Calculated properties

We ran hybrid DFT (HSE06) on Sb in place of Si at the interface of NiSi(100) on Si(111) (1.3×10¹⁴ per cm²) (remark: the contact is strongly strained; the reference site may not be converged; an idealized interface; the same calculation in r2SCAN failed its lab check) and found that its interfacial segregation energy (Si bulk reference) is -0.76 eV, its segregation energy from bulk NiSi is -0.78 eV and its dopant energy difference (NiSi interior minus Si interior) is 0.02 eV.
When Te in place of Si at the interface of Ti5Si3(0001) on Si(111) (1.95×10¹⁴ per cm²) is calculated with DFT (r2SCAN) (remark: another sort of site lies lower; the contact is strongly strained; the reference site may not be converged; a lone dopant may differ; an idealized interface; this method failed its lab check), the interfacial segregation energy (Si bulk reference) is -2.16 eV, the segregation energy from bulk Ti5Si3 is -0.70 eV and the dopant energy difference (Ti5Si3 interior minus Si interior) is -1.47 eV.
When the Ge/Si0.25Ge0.75(001) heterojunction with an interfacial Ge or Si atom replaced by Bi (1.59×10¹⁴ per cm²) is calculated with hybrid DFT (HSE06) (remark: the alloy is an ordered stand-in), the segregation energy from bulk Si0.25Ge0.75 is 0.00 eV, the interfacial segregation energy (Ge bulk reference) is -0.01 eV and the E(solute in Ge) − E(solute in Si0.25Ge0.75) is 0.01 eV.
When the Si/Si0.75Ge0.25(001) heterostructure with Zn replacing an interfacial Ge or Si atom (1.66×10¹⁴ per cm²) is calculated with DFT (r2SCAN) (remark: the alloy is an ordered stand-in), the segregation energy from bulk Si0.75Ge0.25 is -0.03 eV, the interfacial segregation energy (Si bulk reference) is -0.24 eV and the E(solute in Si) − E(solute in Si0.75Ge0.25) is 0.20 eV.
We ran hybrid DFT (HSE06) on TiN(001) film on Si(001) substrate, W on the Ti site at the interface (1.35×10¹⁴ per cm²) (remark: the contact is strongly strained; this method puts another site lower; an idealized interface; the same calculation in r2SCAN failed its lab check) and found that its segregation energy from bulk TiN is -0.86 eV.
When CoSi2(110) film on Si(110) substrate, Mo on the Co site at the interface (1.59×10¹⁴ per cm²) is calculated with hybrid DFT (HSE06) (remark: another sort of site lies lower; the contact is strongly strained; an idealized interface; the same calculation in r2SCAN failed its lab check), the segregation energy from bulk CoSi2 is -0.08 eV.
When W_Ti substitutional defect at the interface between TiSi(111) and Si(001) (0.56×10¹⁴ per cm²) is calculated with DFT (r2SCAN) (remark: an idealized interface; this method failed its lab check), the segregation energy from bulk TiSi is -0.51 eV and the ΔΦ_Bn (doped − undoped) is -0.03 eV.
When Ga_Si at the Pt2Si(001)/Si(001) interface (0.84×10¹⁴ per cm²) is calculated with DFT (r2SCAN) (remark: another sort of site lies lower; the contact is strongly strained; an idealized interface; this method failed its lab check), the interfacial segregation energy (Si bulk reference) is -0.61 eV and the segregation energy from bulk Pt2Si is -0.56 eV.
When O as an interstitial at the interface of C49-TiSi2(010) on Si0.5Ge0.5(001) (1.62×10¹⁴ per cm²) is calculated with hybrid DFT (HSE06) (remark: another sort of site lies lower; an idealized interface; the same calculation in r2SCAN failed its lab check), the segregation energy from bulk Si0.5Ge0.5 is -0.27 eV, the ΔE_seg from C49-TiSi2 is -2.64 eV, the partition energy between C49-TiSi2 and Si0.5Ge0.5 (E in C49-TiSi2 minus E in Si0.5Ge0.5) is 2.36 eV and the ΔΦ_Bn (doped − undoped) is 0.02 eV.
When substitutional Sn on the Al or Ga site at the Al0.5Ga0.5As/GaAs(001) heterointerface (1.56×10¹⁴ per cm²) is calculated with hybrid DFT (HSE06), the segregation energy from bulk GaAs is -0.06 eV, the segregation energy from bulk Al0.5Ga0.5As is 0.03 eV and the impurity energy difference (Al0.5Ga0.5As bulk minus GaAs bulk) is -0.09 eV.
When copper interstitial at the interface between CoSi2(001) and Si(001), sevenfold structure (0.84×10¹⁴ per cm²) is calculated with DFT (r2SCAN) (remark: another sort of site lies lower; the contact is strongly strained; an idealized interface; this method failed its lab check), the interfacial segregation energy (Si bulk reference) is -1.82 eV and the segregation energy from bulk CoSi2 is -1.10 eV.
We ran hybrid DFT (HSE06) on Cl interstitial at the NiGe(212)/Ge(001) interface (1.55×10¹⁴ per cm²) (remark: another sort of site lies lower; the contact is strongly strained; an idealized interface; the same calculation in r2SCAN failed its lab check) and found that its interfacial segregation energy (Ge bulk reference) is -2.01 eV, its segregation energy from bulk NiGe is -3.10 eV and its dopant energy difference (NiGe interior minus Ge interior) is 1.09 eV.